Calculated properties

Br2 I1 La1 (Cmcm) / DFT-r2SCAN / bulk modulus B: 16 GPa
wurtzite beryllium monosulfide / DFT-HSE06 / calculated lowest direct bandgap: 6.272 eV